monoclinic HfO2 (P21/c), S on O's site next to a vacancy of O, on the O site with 3 Hf neighbours at a mean 2.08 Å and the O site with 3 Hf neighbours at a mean 2.08 Å, net spin 1 μB at charge +3 and 0 μB at charge +2, in a metastable form at charge +2
functional: DD-r²SCAN
remark: it has rearranged away from the named sites; one charge is never the lowest (negative U); such values missed their lab check
luminescence band width at 0 K for capture of an electron by the defect with charge +3: 0.59 eV

(101) surface of α-cristobalite SiO2 with a single-silanol density of 4.9 nm⁻², O atom (in a molecule with no bond to the surface; bonded to C and Si; accepting an H bond from O; one of 2 alike) of intact adsorbed SiMe2(OMe)2, θ = 0.61 nm⁻²
functional: HSE06 ΔSCF on r²SCAN+rVV10 geometries
remark: not checked against measurements
core-level O 1s binding-energy shift (relative to O bonded to C and Si in gaseous SiMe2(OMe)2): 0.46 eV